Simulation summary

Task: estimate the DFT (PBE) result for Ag2In (P63/mmc).
Answer: theoretical density 9.244 g/cm^3, average nearest-neighbor distance ⟨dNN⟩ 2.839 angstrom, a-axis lattice constant 4.839 angstrom, unit cell dimension c 5.857 angstrom and first-shell ⟨d⟩ at the Ag site 3.075 angstrom

Q: What does DFT (PBE) give for Bi2CSe (Cm)?
A: The theoretical density is 9.079 g/cm^3, the average nearest-neighbor distance ⟨dNN⟩ is 2.536 angstrom, the a-axis lattice constant is 7.070 angstrom, the b is 3.859 angstrom, the unit cell dimension c is 7.203 angstrom and the conventional unit-cell parameter β is 108.7 degrees.

Q: What does DFT (PBE) give for Ba2SnPbO6 (Fm-3m) ((001)-plane biaxial strain: -1%)?
A: The theoretical density is 7.571 g/cm^3, the average nearest-neighbor distance ⟨dNN⟩ is 2.263 angstrom, the minimum distance from Ba to its nearest neighbors is 2.985 angstrom, the maximum first-shell Ba–neighbour separation r_max is 3.009 angstrom and the (001) out-of-plane strain is 0.574 %.

Task: estimate the DFT (PBE) result for Mn2AuPd (Pmmm).
Answer: theoretical density 11.25 g/cm^3, average nearest-neighbor distance ⟨dNN⟩ 2.723 angstrom, a-axis lattice constant 2.796 angstrom, b 3.915 angstrom, unit cell dimension c 5.571 angstrom and mean bond length between the Au site and its 12 nearest neighbours 2.802 angstrom

Q: What does DFT (PBEsol) give for AlPd6Au (P4/mmm)?
A: The theoretical density is 12.17 g/cm^3, the average nearest-neighbor distance ⟨dNN⟩ is 2.710 angstrom, the a-axis lattice constant is 3.916 angstrom, the unit cell dimension c is 7.677 angstrom and the mean bond length between the Al site and its 12 nearest neighbours is 2.716 angstrom.

Q: What does DFT (PBE) give for Ga3AlN3Sb (P3m1)?
A: The theoretical density is 5.257 g/cm^3, the average nearest-neighbor distance ⟨dNN⟩ is 2.056 angstrom, the a-axis lattice constant is 3.180 angstrom, the unit cell dimension c is 14.42 angstrom and the mean bond length between the Sb site and its 4 nearest neighbours is 3.080 angstrom.

Task: estimate the DFT (PBEsol) result for CdZn3Te4 (P-43m).
Answer: theoretical density 5.783 g/cm^3, average nearest-neighbor distance ⟨dNN⟩ 2.657 angstrom, a-axis lattice constant 6.172 angstrom and mean bond length between the Te site and its 4 nearest neighbours 2.674 angstrom

Task: estimate the DFT (PBE) result for CaBaTi2O6 (P4/mmm).
Answer: theoretical density 4.952 g/cm^3, average nearest-neighbor distance ⟨dNN⟩ 2.120 angstrom, a-axis lattice constant 3.958 angstrom, unit cell dimension c 7.901 angstrom and mean bond length between the Ba site and its 12 nearest neighbours 2.850 angstrom

As measured, HfIr (Pm-3m) has a = 3.21 Å (CsCl type).
Q: What does r2SCAN meta-GGA give for B2 HfIr (Pm-3m)?
A: The theoretical density is 17.70 g/cm^3, the average nearest-neighbor distance ⟨dNN⟩ is 2.827 angstrom, the a-axis lattice constant is 3.264 angstrom and the mean bond length between the Hf site and its 8 nearest neighbours is 2.827 angstrom.

Q: What does DFT (PBE) give for Mo6NiRh (Pm-3) ((110)-plane biaxial strain: +2%)?
A: The theoretical density is 9.978 g/cm^3, the average nearest-neighbor distance ⟨dNN⟩ is 2.527 angstrom, the minimum distance from Ni to its nearest neighbors is 2.743 angstrom, the maximum first-shell Ni–neighbour separation r_max is 2.797 angstrom and the (110) out-of-plane strain is -1.910 %.

As measured, TiZrO4 (orthorhombic, Pbcn) has a density of 5.15 g/cm³ (theoretical density from unit cell).
Task: estimate the DFT-LDA result for TiZrO4 (Pmmn).
Answer: theoretical density 5.575 g/cm^3, average nearest-neighbor distance ⟨dNN⟩ 1.975 angstrom, a-axis lattice constant 3.440 angstrom, b 3.469 angstrom, unit cell dimension c 10.14 angstrom and mean bond length between the Ti site and its 8 nearest neighbours 2.127 angstrom

Task: estimate the DFT (PBE) result for K2AuFeH6 (P4/mmm).
Answer: theoretical density 4.462 g/cm^3, average nearest-neighbor distance ⟨dNN⟩ 1.932 angstrom and a-axis lattice constant 3.650 angstrom